We ran RPBE//rev-vdW-DF2 on AlF₂I* on Al-terminated NiAl(100) (remark: the same calculation in rev-vdW-DF2 missed its lab check on binding energies) and found that its ΔG_ads (harmonic approximation, 200 °C, 10 Pa) is -0.79 eV, its ΔG_ads (harmonic approximation, 300 °C, 10 Pa) is -0.53 eV and its ΔG_ads (harmonic approximation, 400 °C, 10 Pa) is -0.27 eV.
When Mo(CO)₆* on Si-terminated Mo₅Si₃(110) is calculated with optB88-vdW//rev-vdW-DF2 (remark: the same calculation in rev-vdW-DF2 missed its lab check on binding energies), the ΔG_ads (harmonic approximation, 200 °C, 10 Pa) is 0.75 eV, the ΔG_ads (harmonic approximation, 300 °C, 10 Pa) is 0.99 eV and the ΔG_ads (harmonic approximation, 400 °C, 10 Pa) is 1.23 eV.